Computed values

r²SCAN0 predicts that CaGeTe2 (#166) (P = 4 GPa) has a calculated E_gap of 2.63 eV.

revM06 gives GaAlB2P4 (#38) (-3% (001) biaxial strain, out-of-plane dimension fixed) a calculated E_gap of 2.31 eV.